Simulation summary

crystal  symmetry  case  functional  remark  result
Cs3AcU2S9  P-3m1, trigonal  -  r2SCAN+rVV10  -  energy of formation -1.64 eV per atom
Co2PtAl3  P4/mmm, tetragonal  -  r²SCAN  -  energy of formation -0.69 eV per atom
LaZnTl  P63/mmc, hexagonal  -  r²SCAN  -  interband ε2 (0.5 eV) 86; interband ε2 (0.75 eV) 32; interband ε2 (1 eV) 34; interband ε2 (1.25 eV) 30; interband ε2 (1.5 eV) 23; interband ε2 (2 eV) 17
YCu5Ga2  Immm, orthorhombic  -  r²SCAN  -  resistivity times mean free path along worst axis 12.5 ×10⁻¹⁶ Ω m²
DyCoH6  R-3m  -  r²SCAN  4f levels left out  energy above hull 0.0 meV/atom; density 6.49 g/cm³
BaEuPBr  R3m, rhombohedral  -  r2SCAN+rVV10  -  quadrupole coupling size (Eu) 186 MHz; highest NQR line (Eu) 55.8 MHz; field gradient Vzz (P) 1.21 ×10²¹ V/m²; field gradient's asymmetry (P) 0.00; field gradient Vzz (Br) -1.91 ×10²¹ V/m²; field gradient's asymmetry (Br) 0.00
Cs2Ce3Br8  P-1, triclinic  -  r2SCAN+U  -  energy above hull 34 meV/atom; density 4.09 g/cm³
copper disulfide  Pa-3, cubic  -  r2SCAN+rVV10  -  absorption of a small sphere in water (400 to 700 nm) 11 μm²/μm³; absorption of a small sphere in water (700 to 1350 nm) 25 μm²/μm³
MgFe4(PO4)4  P1, triclinic  -  r2SCAN+U  -  electron density of states mass 24 m_e; effective density of conduction states at 300 K 2.9e+21 per cm³; distance to the next conduction band of its spin 0.04 eV; hole density of states mass 20 m_e; effective density of valence states at 300 K 2.2e+21 per cm³; distance to the next valence band of its spin 0.07 eV
Li2PtPoO6  Pnn2  -  r2SCAN shifted to the HSE06 gap  -  refractive index at long wavelengths 2.53; electronic permittivity 6.42; refractive index at 589 nm 3.10; birefringence at long wavelengths 0.489; birefringence at 589 nm 0.937; onset of direct absorption at 1 per μm 1.90 eV
UIr  Cmcm, orthorhombic  Mössbauer signal from 193Ir nuclei  r²SCAN  -  isomer shift against Ir metal (Ir) 2.94 mm/s
Sr2PtAu3  Pmm2, orthorhombic  -  r²SCAN  -  volume 25.1 Å³ per atom
La3Pt4Zn4  Immm, orthorhombic  -  r²SCAN  -  permittivity at 633 nm (ε1) -3.7; permittivity at 633 nm (ε2) 17
C22H18CoN2O10  P-1, triclinic  -  r2SCAN+rVV10  -  quadrupole coupling size (Co) 165 MHz; highest NQR line (Co) 35.3 MHz
Hf3Ni5  Cmcm, orthorhombic  -  r²SCAN  -  permittivity at 633 nm (ε1) -4.0; permittivity at 633 nm (ε2) 23
Ba8Sn2Ge  C2/m, monoclinic  -  r²SCAN  -  electrons per atom (filled shells, Ba 5p) 6.0; band centre from the Fermi level (filled shells, Ba 5p) -14.58 eV; electrons per atom (filled shells, Sn 5s) 1.7; band centre from the Fermi level (filled shells, Sn 5s) -6.69 eV; electrons per atom (filled shells, Sn 5p) 4.3; band centre from the Fermi level (filled shells, Sn 5p) -1.34 eV